1. ordered Cs1.5Rb0.5LiP (Pm, monoclinic), -3% uniaxial strain along [100]: PBEsol frequency of the lowest Γ-point optical mode (negative values denote imaginary frequencies) 38.86 cm^-1
2. MgSc2Ru intermetallic (P4/mmm, tetragonal): MACE-MPA-0 (machine-learned potential) frequency of the lowest Γ-point optical mode (negative values denote imaginary frequencies) 120.7 cm^-1
3. VCoGe (vanadium cobalt germanide) (P6_3/mmc, hexagonal), -0.8% biaxial strain in the (0001) plane: PBEsol frequency of the lowest Γ-point optical mode (negative values denote imaginary frequencies) 65.78 cm^-1
4. Ru3IrGeSi3 (R3, rhombohedral): PET-OMat-S (machine-learned potential) frequency of the lowest Γ-point optical mode (negative values denote imaginary frequencies) 103.5 cm^-1
5. Zr10AgAu intermetallic (C2/m, monoclinic): r²SCAN frequency of the lowest Γ-point optical mode (negative values denote imaginary frequencies) -27.18 cm^-1
6. FePt2Ni (P4/mmm), -2.25% uniaxial strain along [001], other dimensions held: HSE06 (remark: doubtful: the result may have an error that comes from the set-up or the analysis) frequency of the lowest Γ-point optical mode (negative values denote imaginary frequencies) 114.6 cm^-1
7. AsF4 (P1): MACE-MPA-0+D3(BJ) (machine-learned potential) frequency of the lowest Γ-point optical mode (negative values denote imaginary frequencies) 44.21 cm^-1
8. BeHgZn2S4 (beryllium mercury zinc sulfide) (R3m, rhombohedral): r²SCAN frequency of the lowest Γ-point optical mode (negative values denote imaginary frequencies) 27.24 cm^-1
9. CuC4N2H4Cl2 (C2/m), at 1.5 GPa: r2SCAN+D3(BJ) frequency of the lowest Γ-point optical mode (negative values denote imaginary frequencies) 101.4 cm^-1
10. orthorhombic PdSi, -3.6% biaxial strain in the (100) plane, other dimensions held: r²SCAN frequency of the lowest Γ-point optical mode (negative values denote imaginary frequencies) 105.0 cm^-1
11. ZnN6 (zinc nitride) (P2_1/c, monoclinic), +1.5% uniaxial strain along [010]: r2SCAN+D3(BJ) frequency of the lowest Γ-point optical mode (negative values denote imaginary frequencies) 31.22 cm^-1
12. In2BSb3 (P3m1): PBEsol frequency of the lowest Γ-point optical mode (negative values denote imaginary frequencies) 22.48 cm^-1
13. La3CdAl3Ge2 (lanthanum cadmium aluminum germanide) (P-62m, hexagonal): PET-MAD-S 1.6 (machine-learned potential) frequency of the lowest Γ-point optical mode (negative values denote imaginary frequencies) 61.32 cm^-1
14. GdVO4 (gadolinium vanadium oxide) (P4/nbm, tetragonal), -3% uniaxial strain along [110], other dimensions held: PBEsol frequency of the lowest Γ-point optical mode (negative values denote imaginary frequencies) 105.8 cm^-1
15. ordered PbSnSeS0.5Te0.5 (Cm, monoclinic), +2% biaxial strain in the (001) plane: HSE06 (remark: doubtful: the cells may differ in a second way, such as a distortion that only some of them made, so their differences needn't come from the stated change) frequency of the lowest Γ-point optical mode (negative values denote imaginary frequencies) -48.66 cm^-1
16. MoP2 (molybdenum phosphide) (C2/m, monoclinic), -1.5% biaxial strain in the (001) plane: PET-OMat-S (machine-learned potential) frequency of the lowest Γ-point optical mode (negative values denote imaginary frequencies) 173.7 cm^-1